DFT results

compound & system & functional & height h of Ga above the top atoms of the bare surface [Å] & Δr(Ga) relative to the lattice site [Å] & shortest d(Ga–Ni) [Å] & q_Bader(Ga) [e] & maximum host-atom displacement [Å] \\
\hline
substitutional Ga on the Si site 3.1 Å below the Ni-terminated δ-Ni2Si(100) surface & lattice parameters b < a < c & rev-vdW-DF2 & -3.09 & 0.02 & 2.36 & 0.36 & 0.09 \\